Calculated properties

bare TiN (100) substrate, surface Ti atom (bonded to 5 N, and to O of the adsorbate; 0.1 Å above the adsorbate-free surface's top heavy atom) beside reacted SOCl2 (split into OS (on Ti) and 2 × Cl (on Ti)), 0.86 nm⁻² coverage | r²SCAN+rVV10 (remark: other products may be lower) | shortest Ti–N bond: 2.14 Å | largest bond length d(Ti–N): 2.26 Å | substrate–adsorbate bond distance d(Ti–O): 1.86 Å